Calculated properties

Task: estimate the hybrid DFT (HSE06) result for an isolated sheet of Pt3 S2 Se2 Te2.
Answer: ionization potential (IP) 5.5 eV

Q: What does DFT (LDA) give for the (110) surface of cubic Au1 Ti1 Zn2 (No. 216) (6.6 Å thick)?
A: The workfunction is 4.7 eV.

Q: What does DFT-PBEsol give for the (010) surface of monoclinic Ag1 Ga1 Se3 Zn1 (No. 8) (6.0 Å thick)?
A: The ionization potential (IP) is 5.6 eV.

Task: estimate the DFT-PBEsol result for hexagonal Sc3 Si1 Sn1 Zn4 (No. 174).
Answer: formation energy from the elements -0.5 eV per atom